Computed values

compound & space group & case & theory & Einstein wavenumber ν̃_E in the stiffest direction with the remaining atoms held fixed [cm-1] & middle principal Einstein frequency of the atom with the rest of the lattice held fixed [cm-1] & lowest principal Einstein frequency of the atom with the rest of the lattice held fixed [cm-1] \\
\hline
beta-Si$_3$N$_4$ & - & interstitial O next to a C dopant on a N site, charge 0, Cs symmetry, atom: the defect's C, with 1 O and 3 Si as neighbours & DFT-r2SCAN & 880 & 788 & 692 \\
c-Si & - & substitutional B next to substitutional Au, charge +1, C3v symmetry, atom: the defect's B, with 3 Si and 1 Au as neighbours & DFT-r2SCAN & 535 & 534 & 435 \\
4H-SiC & P6$_3$mc & interstitial N next to a P dopant on a Si site, 4H polytype, charge 0, Cs symmetry, atom: the defect's P, with 1 N and 3 C as neighbours & DFT-r2SCAN & 701 & 518 & 517 \\
monoclinic HfO$_2$ & P2$_1$/c & C dopant on an O site, charge -2, at a 4-fold site of O, C1 symmetry, atom: the defect's C, with 4 Hf as neighbours & DFT-r2SCAN & 810 & 694 & 656 \\
α-quartz SiO$_2$ & P3$_2$21 & O interstitial next to an O interstitial, charge 0, C1 symmetry, atom: the other of the defect's two O, with 1 O as neighbours & DFT-r2SCAN & 1145 & 313 & 209 \\
α-Al$_2$O$_3$ & - & Ga dopant on an Al site next to a C dopant on an O site, charge -1, C1 symmetry, atom: the defect's C, with 1 Ga and 3 Al as neighbours & DFT-r2SCAN & 914 & 790 & 543 \\